Calculated properties

Crystal, Symmetry, Method, Result, measured
L12-ordered CrPt3, -, r2SCAN, N(E) within ~0.2 eV of EF 1.220 states/eV per atom; mean Fermi speed 3.386 10⁵ m/s; spin polarization around the Fermi energy 50.63 %; maximum spin magnetic moment on a single atom 3.178 μ_B, "ordered moment = 2.22 μB (for Cr, 300 K, ordered alloy)"
Au1 Ga2 In1 La1, #44, MS0, N(E) within ~0.2 eV of EF 0.263 states/eV per atom, -